Calculated properties

Calculations on LaRu2SbN (Cmcm, no. 63) with r2SCAN yield a compression modulus of 149 GPa.
With r2SCAN, we obtain for Sr2Ta2O7 (Fd-3m, no. 227) a compression modulus of 168 GPa.